Computed values

Task: estimate the HSE06 result for a near-interface Ge dangling bond with three Ge–Si back bonds in the SiO2/unstrained Si0.75Ge0.25(001) system (0.6 Å into the Si0.75Ge0.25 from interface 2) (remark: one site in one model; this method failed its lab check on Si and SiC).
Answer: effective Hubbard correlation energy U of the defect at charge 0 0.65 eV

Q: What does r²SCAN give for V_N defect in the interface region of Al2O3 on GaN(0001) (0.9 Å into the GaN from interface 2, the N face, (000-1), of GaN against Al2O3, at a site bonded to 1 Al + 3 Ga) (remark: one site in one model; the same calculation in HSE06 missed its lab check)?
A: The effective Hubbard correlation energy U of the defect at charge +1 is 2.55 eV and the effective Hubbard correlation energy U of the defect at charge 0 is 0.47 eV.

Task: estimate the HISS result for O interstitial near the amorphous SiO2/amorphous InGaZnO4 interface (3.0 Å into the amorphous InGaZnO4 from interface 2, bonded to 1 In + 1 O at charge +1, bonded to 3 In at charge -2) (remark: one site in one model; includes a wider rearrangement of the stack; the same calculation in HSE06 missed its lab check).
Answer: effective Hubbard correlation energy U of the defect at charge 0 1.69 eV

Task: estimate the TASK result for a missing oxygen atom near the interface of o-Hf0.5Zr0.5O2(100) on a-SiO2 (3.0 Å into the orthorhombic Hf0.5Zr0.5O2 from interface 1, at a site bonded to 2 Hf + 2 Zr) (remark: one site in one model; a nearby site is lower; a lower state of another sort isn't counted; the same calculation in HSE06 missed its lab check).
Answer: effective Hubbard correlation energy U of the defect at charge +1 0.20 eV

Q: What does HISS give for holes self-trapped as a peroxide in the +2 charge state in amorphous indium zinc oxide (In:Zn atomic ratio 2:1) (on atoms within a few Å of an O site at the top of the valence band, originally bonded to Zn at 1.90 Å, Zn at 2.06 Å, In at 2.19 Å, In at 2.34 Å) (remark: a learned potential made the glass; not checked against measurements, and a related check on crystals missed; a single hole may be bound too weakly; one site in one model)?
A: The correlation energy U including structural relaxation is -1.25 eV.

Q: What does r²SCAN give for N on O's site in amorphous Ga-Zn oxide (Ga:Zn = 1:1) (at an O site originally bonded to Ga at 1.88 Å, Ga at 1.88 Å, Ga at 1.97 Å) (remark: a learned potential made the glass; not checked against measurements, and a related check on crystals missed; a single hole may be bound too weakly; one site in one model)?
A: The correlation energy U including structural relaxation is 0.62 eV.

Task: estimate the TASK result for an O vacancy near the interface of SiO2 on 4H-SiC(1-100) (0.3 Å into the amorphous SiO2 from interface 2, at a site bonded to 2 Si) (remark: one site in one model; the same calculation in HSE06 missed its lab check).
Answer: effective Hubbard correlation energy U of the defect at charge +1 -0.08 eV

Task: estimate the r²SCAN result for N_O in low-density a-InGaZnO4 (5.24 g/cm³) (at an O site originally bonded to Zn at 2.00 Å, In at 2.04 Å, In at 2.05 Å) (remark: a learned potential made the glass; not checked against measurements, and a related check on crystals missed; a single hole may be bound too weakly; one site in one model).
Answer: correlation energy U including structural relaxation 0.04 eV

Q: What does TASK give for an Hf atom in an interstitial position near the boundary between monoclinic HfO2(001) and amorphous SiO2 (1.1 Å into the amorphous SiO2 from interface 2, bonded to 5 O at charge +4, bonded to 6 O at charge -2) (remark: one site in one model; includes a wider rearrangement of the stack; the defect moves or rebonds away from this site; not converged with the cell's size; the same calculation in HSE06 missed its lab check)?
A: The effective Hubbard correlation energy U of the defect at charge +3 is -1.80 eV.

Q: What does r²SCAN give for O interstitial in an amorphous In-Ga mixed oxide (In:Ga = 1:1 by moles of metal) (at a site where it rests at charge 0 as a peroxide ion, with O bonded to In at 2.17 Å, In at 2.19 Å, and O bonded to Ga at 1.96 Å, Ga at 2.20 Å, In at 2.29 Å) (remark: a learned potential made the glass; not checked against measurements, and a related check on crystals missed; a single hole may be bound too weakly; one site in one model)?
A: The correlation energy U including structural relaxation is -0.65 eV.

Task: estimate the HISS result for vacant N site near the junction of Si2N2O with the (001) surface of Si (0.4 Å into the Si from interface 2, at a site bonded to 3 Si) (remark: one site in one model; the same calculation in HSE06 missed its lab check).
Answer: effective Hubbard correlation energy U of the defect at charge 0 -0.29 eV

Q: What does HSE06 give for holes self-trapped as a peroxide in the +2 charge state in amorphous indium gallium oxide (In:Ga atomic ratio 1:5) (on atoms within a few Å of an O site at the top of the valence band, originally bonded to Ga at 1.82 Å, Ga at 2.07 Å, In at 2.08 Å) (remark: a learned potential made the glass; not checked against measurements, and a related check on crystals missed; a single hole may be bound too weakly; one site in one model; a lower form of another sort isn't counted)?
A: The correlation energy U including structural relaxation is -0.18 eV.